DFT results

r2SCAN+rVV10, quasi-harmonic to first order run on rock-salt ScSb finished: mean linear thermal expansion at 300 K by r2SCAN = 10.3 10⁻⁶/K, mean linear thermal expansion from 300 to 1000 K by r2SCAN = 10.8 10⁻⁶/K, mean Grüneisen parameter at 300 K by r2SCAN = 1.41, thermal pressure coefficient at 300 K by r2SCAN = 2.22 MPa/K
r2SCAN meta-GGA run on intermetallic Y2Ni2Bi [Cmmm] finished: magnetic moment = 0.00 μB per atom